Simulation summary

| formula | symmetry | case | theory | remark | result |
|---|---|---|---|---|---|
| Ti2N | P-3m1 | - | SCAN | - | density of states N(E) averaged over approximately E_F ± 0.2 eV 0.954 states/eV per atom; mean Fermi speed 2.347 10⁵ m/s |
| L12 GeNi3 | Pm-3m | biaxial ε_∥ = -3%, (111) plane | LDA+SOC | doubtful: the average over energy may be far from the value at the Fermi level itself, and can even change the other way | density of states N(E) averaged over approximately E_F ± 0.2 eV 0.552 states/eV per atom |
| tetragonal Cr7Mo | I4/mmm | biaxial ε_∥ = +2%, (001) plane | SCAN | - | density of states N(E) averaged over approximately E_F ± 0.2 eV 0.636 states/eV per atom |
| V4TiC4 | I4/m | - | SG4 | - | density of states N(E) averaged over approximately E_F ± 0.2 eV 0.573 states/eV per atom |
| ZrMoN | P4/nmm | +1% uniaxial strain along [110], other dimensions held | DFT-HSE06 | - | density of states N(E) averaged over approximately E_F ± 0.2 eV 0.335 states/eV per atom |
| rhombohedral Se2SnTe3Zn4 | R3m | - | DFT-r2SCAN | doubtful: it relaxed to a cell whose proportions differ from the given one's by over 8% | density of states N(E) averaged over approximately E_F ± 0.2 eV 0.133 states/eV per atom |
| orthorhombic CrIr5 | Cmmm | - | SOGGA | - | density of states N(E) averaged over approximately E_F ± 0.2 eV 0.770 states/eV per atom; spin polarisation near the Fermi level 19.33 %; largest single-site spin moment (m_max) 1.136 Bohr magnetons |
| tetragonal Pt2YZn | I4/mmm | - | M06-SX | - | density of states N(E) averaged over approximately E_F ± 0.2 eV 0.240 states/eV per atom; mean Fermi speed 9.619 10⁵ m/s |
| tetragonal In2La5LuN2 | I4/mmm | - | DFT-r2SCAN | - | density of states N(E) averaged over approximately E_F ± 0.2 eV 0.470 states/eV per atom |
| trigonal Cu3Ge2Ir4 | P-3m1 | lattice parameters set to Cu3Co4Ge2 values | DFT-PBEsol | - | density of states N(E) averaged over approximately E_F ± 0.2 eV 0.457 states/eV per atom |
| tetragonal Al7Ba2Sn | P-4m2 | - | DFT (LDA) | - | density of states N(E) averaged over approximately E_F ± 0.2 eV 0.280 states/eV per atom |
| hexagonal AsInN2Ti4 | P-6m2 | - | optB88-vdW | - | density of states N(E) averaged over approximately E_F ± 0.2 eV 0.487 states/eV per atom |
| rhombohedral Al2Sb2Sr | R-3m | - | LDA (VWN) | - | density of states N(E) averaged over approximately E_F ± 0.2 eV 0.038 states/eV per atom |
| Hf2ZrN | Cmmm | +2.4% uniaxial strain along [010], other dimensions held | DFT-PBEsol | - | density of states N(E) averaged over approximately E_F ± 0.2 eV 0.471 states/eV per atom; mean Fermi speed 3.744 10⁵ m/s; strain energy 7.279 meV/atom; uniaxial stress σ (positive in tension) 5.540 GPa |
| Ta4Al2CN | P-3m1 | - | DFT-HSE06 | doubtful: the k-mesh, or the interpolation on it, may be too coarse | density of states N(E) averaged over approximately E_F ± 0.2 eV 0.222 states/eV per atom |
| orthorhombic MoP2 | Cmc21 | shear strain of +2.25% between the [001] and [010] directions | r²SCAN+D3(BJ)-ATM | - | density of states N(E) averaged over approximately E_F ± 0.2 eV 0.159 states/eV per atom; strain energy 3.705 meV/atom; shear stress σ_s 3.614 GPa |
| Mo2Pd5Ir | Amm2 | +1.12% shear strain between [100] and [001] | DFT-PBEsol | - | density of states N(E) averaged over approximately E_F ± 0.2 eV 0.781 states/eV per atom; strain energy 0.453 meV/atom; shear stress σ_s 0.896 GPa |
| PbSiGe2 | Pmm2 | on the lattice of SnSiGe2 | DFT (LDA) | - | density of states N(E) averaged over approximately E_F ± 0.2 eV 0.059 states/eV per atom |
| trigonal Au2CaSn2Sr | P-3m1 | - | DFT-PBEsol | - | density of states N(E) averaged over approximately E_F ± 0.2 eV 0.309 states/eV per atom; Hill shear modulus 35.40 GPa; E_VRH 88.20 GPa; elastic stiffness c11 145.3 GPa; elastic stiffness c12 53.69 GPa; elastic stiffness c13 23.39 GPa |
| orthorhombic C4HfNb3 | Cmmm | - | DFT-HSE06 | - | density of states N(E) averaged over approximately E_F ± 0.2 eV 0.277 states/eV per atom; Hill shear modulus 230.8 GPa; E_VRH 554.9 GPa; ν (Hill average) 0.202; speed of sound (longitudinal, polycrystalline) 8.178 km/s; polycrystalline transverse sound velocity 4.998 km/s |
| Nb2WRuC4 | P3m1 | - | DFT-HSE06 | - | density of states N(E) averaged over approximately E_F ± 0.2 eV 0.319 states/eV per atom |
| NbNi2Cu | P4/mmm | - | WC | - | density of states N(E) averaged over approximately E_F ± 0.2 eV 1.073 states/eV per atom; mean Fermi speed 2.670 10⁵ m/s |
| tetragonal GaRu4Sc2Zn | P4/mmm | - | DFT-r2SCAN | - | density of states N(E) averaged over approximately E_F ± 0.2 eV 1.045 states/eV per atom |
| orthorhombic Cu3Li | Pmm2 | lattice parameters set to PdCu3 values | WC | - | density of states N(E) averaged over approximately E_F ± 0.2 eV 0.314 states/eV per atom |
| orthorhombic S5Ta2 | Cmmm | - | optB86b-vdW | - | density of states N(E) averaged over approximately E_F ± 0.2 eV 0.534 states/eV per atom |
| tetragonal LaSc2Si3 | P4/mmm | - | rMS-RPBEl | - | density of states N(E) averaged over approximately E_F ± 0.2 eV 0.805 states/eV per atom |
| YAl2 | P6/mmm | +1% biaxial strain in the (0001) plane | DFT-HSE06 | - | density of states N(E) averaged over approximately E_F ± 0.2 eV 0.337 states/eV per atom; mean Fermi speed 6.959 10⁵ m/s; direction-averaged in-plane stress σ_ip (positive for tension) 1.909 GPa |
| BaAgAl3 | I4mm | on the lattice of BaAgGa3 | DFT-r2SCAN | - | density of states N(E) averaged over approximately E_F ± 0.2 eV 0.448 states/eV per atom; directionally averaged bare plasma frequency 5.020 eV; intraband plasma energy for polarisation parallel to the basal plane 5.326 eV; mean ρ_0 × λ over crystal directions 14.16 10⁻¹⁶ Ω m²; resistivity–mean free path product in the basal plane 12.25 10⁻¹⁶ Ω m²; (ρλ)_c 20.59 10⁻¹⁶ Ω m² |
| tetragonal NbP2Si2Ta | P4mm | - | vdW-DF-cx | - | density of states N(E) averaged over approximately E_F ± 0.2 eV 0.239 states/eV per atom |
| cubic AlCuNiTi | F-43m | pressure: 12 GPa | DFT-r2SCAN | - | density of states N(E) averaged over approximately E_F ± 0.2 eV 0.449 states/eV per atom; mean Fermi speed 3.374 10⁵ m/s |
| tetragonal LaNi2P2 | I4/mmm | - | DFT-PBEsol | - | density of states N(E) averaged over approximately E_F ± 0.2 eV 0.369 states/eV per atom; directionally averaged bare plasma frequency 4.050 eV; intraband plasma energy for polarisation parallel to the basal plane 3.845 eV; ω_p ∥ c 4.431 eV; mean ρ_0 × λ over crystal directions 15.08 10⁻¹⁶ Ω m²; resistivity–mean free path product in the basal plane 16.84 10⁻¹⁶ Ω m² |
| tetragonal HfRu2Sb2Zr | P-4m2 | - | optB88-vdW | - | density of states N(E) averaged over approximately E_F ± 0.2 eV 1.366 states/eV per atom; Hill shear modulus 41.65 GPa; E_VRH 113.5 GPa; elastic stiffness c11 191.2 GPa; elastic stiffness c12 118.8 GPa; elastic stiffness c13 101.8 GPa |